formula  system  method  remark  in vacuo electronic energy contribution to the free energy of activation at 25 °C [kJ mol⁻¹]  solvation part of ΔG_act (continuum model, T = 25 °C) [kJ mol⁻¹]  ΔZPE‡ at 25 °C [kJ mol⁻¹]  thermal enthalpy part of the Gibbs energy barrier at 25 °C [kJ mol⁻¹]  entropy correction (-TΔS) to the Gibbs activation energy at 25 °C [kJ mol⁻¹]
the aqueous cleavage of the Si-O bond of Si(OH)3-OSi(OH)3 (a cluster model of SiO2) by HF with H3PO4  3 further explicit waters, etchant at 1 mol/L, its parts already together, associative path  ωB97M-V/SMD//B3LYP-D4  this method missed its lab check  -38.2  12.6  18.2  -8.3  75.4
the aqueous cleavage of the Ge-Si bond of Ge(SiH3)(OH)2-SiH3 (a cluster model of SiGe) by HF with H3O⁺  3 further explicit waters, etchant at 1 mol/L, its parts already together, associative path  ωB97M-V/SMD//B3LYP-D4  this method missed its lab check; ωB97M-V's barriers for Ge and SiGe are far above those from measured etch rates  254.0  -94.1  -2.9  -4.7  9.5
aqueous cleavage of the Si-N bond of Si(OPO(OH)2)(OH)2-NHSiH3 (a cluster model of nitride in phosphoric acid) by HF2⁻  with 3 extra explicit water molecules and 1 M etchant, via an associative route  ωB97M-V/SMD//B3LYP-D4  this method missed its lab check; ωB97M-V's Si-N barriers are far below those from measured etch rates  77.9  -47.2  -4.6  -4.7  10.3
hydrolysis of the Hf–O bond in the HfO2 cluster model Hf(OH)2F-OHf(OH)3 by H2O in aqueous solution  hydrolyzed in pure water, 3 more waters included explicitly  ωB97M-V/SMD//B3LYP-D4  this method missed its lab check; the metal has fewer neighbors than in many solids, so may react far more easily than its film; the metal may hold too few waters; ωB97M-V's barriers on metals are below measured ones; forms with a further bridge, which can be much lower, were left out  102.1  -46.1  -1.4  -3.6  8.4
water attack on the SiN_x model cluster Si(NH2)2F-NHSiH3 in the aqueous phase with rupture of the Si–N bond  model with 2 extra explicit waters, reacting associatively in pure water  ωB97M-V/SMD//B3LYP-D4  this method missed its lab check; ωB97M-V's Si-N barriers are far below those from measured etch rates  -2.9  13.2  3.3  -10.2  64.1
HF-assisted Si-Ge hydrolysis step in aqueous etching of SiGe (modeled by the SiH2(GeH3)-GeH3 cluster)  reactants plus 3 explicit H2O, etchant conc. 1 M, direct non-adduct route  ωB97M-V/SMD//B3LYP-D4  this method missed its lab check; ωB97M-V's barriers for Ge and SiGe are far above those from measured etch rates  128.5  -54.4  -3.0  0.1  53.0
the aqueous cleavage of the Si-O bond of Si(NH2)2(OH)-OSiH3 (a cluster model of silicon oxynitride) by HF with H3O⁺  3 further explicit waters, etchant at 1 mol/L, its parts already together, associative path  ωB97M-V/SMD//B3LYP-D4  this method missed its lab check; probably overstates the barrier, as another protonated group would leave first  21.6  11.9  -1.4  -1.5  4.0
neutral hydrolysis of the Si–H bond of SiGe in aqueous media (cluster model: Si(GeH3)F2–H)  model with 3 extra explicit waters, reacting associatively in pure water  ωB97M-V/SMD//B3LYP-D4  this method missed its lab check  76.8  -48.0  -5.4  -0.5  43.7
the aqueous cleavage of the Si-Si bond of Si(OH)3-SiH3 (a cluster model of silicon) by OH⁻  1 further explicit water, etchant at 1 mol/L, associative path  ωB97M-V/SMD//B3LYP-D4  this method missed its lab check; with so few waters the separated reactants lie too high, so the etchant seems too reactive  16.3  25.9  -1.4  -3.4  8.5
reaction of H3O⁺(aq) with the SiO2 model cluster Si(OH)2F-OSiH3 that hydrolyzes the Si–O bond  with 4 extra explicit water molecules and 1 M etchant, via an associative route  ωB97M-V/SMD//B3LYP-D4  this method missed its lab check; probably too high, as the hydronium must stay beside the bond  14.1  -19.0  12.6  -8.8  72.4
the aqueous cleavage of the Si-H bond of Si(GeH3)(SiH3)2-H (a cluster model of SiGe) by F⁻  3 further explicit waters, etchant at 1 mol/L, associative path  ωB97M-V/SMD//B3LYP-D4  this method missed its lab check  9.2  59.9  3.2  -2.3  60.7
the aqueous cleavage of the Ge-H bond of GeH(GeH3)2-H (a cluster model of germanium) by OH⁻  2 further explicit waters, etchant at 1 mol/L, associative path  ωB97M-V/SMD//B3LYP-D4  this method missed its lab check; rough, as its top isn't a saddle; ωB97M-V's barriers for Ge and SiGe are far above those from measured etch rates  53.4  16.5  -3.6  3.2  41.8
the aqueous cleavage of the Si-N bond of Si(CH2SiH3)(OH)2-NHSiH3 (a cluster model of SiCN) by OH⁻  3 further explicit waters, etchant at 1 mol/L, associative path  ωB97M-V/SMD//B3LYP-D4  this method missed its lab check; ωB97M-V's Si-N barriers are far below those from measured etch rates  53.5  9.3  -0.3  -8.0  18.8
Si–N bond cleavage by aqueous OH⁻ in the silicon nitride cluster model Si(NH2)3-N(SiH3)2  with 3 extra explicit water molecules and 1 M etchant, via an associative route  ωB97M-V/SMD//B3LYP-D4  this method missed its lab check; ωB97M-V's Si-N barriers are far below those from measured etch rates  -60.8  52.7  12.0  -2.6  59.5
reaction of the F⁻ anion with Ge(SiH3)(OH)2–SiH3 (model compound for SiGe) that cleaves the Ge–Si linkage in water  with 2 extra explicit water molecules and 1 M etchant, via an associative route  ωB97M-V/SMD//B3LYP-D4  this method missed its lab check; ωB97M-V's barriers for Ge and SiGe are far above those from measured etch rates  -50.7  116.7  -7.4  -0.7  49.6
aqueous cleavage of the In-O bond of In(OH)2(H2O)-OSn(OH)3 (a cluster model of an oxide of In, Ga, Zn or Sn, such as IGZO or ITO) by HCl  microsolvated by 3 additional H2O, c(preassociated etchant) = 1 mol/L, entering ligand first adds to the metal center  ωB97M-V/SMD//B3LYP-D4  this method missed its lab check; the metal has fewer neighbors than in many solids, so may react far more easily than its film; the metal may hold too few waters; ωB97M-V's barriers on metals are below measured ones; forms with a further bridge, which can be much lower, were left out  12.0  20.5  5.9  -7.1  15.1